Computed values

crystal  space group  method  calculated smallest direct gap [eV]
rhombohedral Fr4CsAgBi2  R-3m  r²SCAN+rVV10  0.95
rhombohedral Li11Bi2I5  R3m  DFT-HSE06  2.10
orthorhombic K2LiYBi2  Pmc21  DFT-HSE06  1.85
CsLi3Hg2S4  Cmme  DFT-HSE06  3.73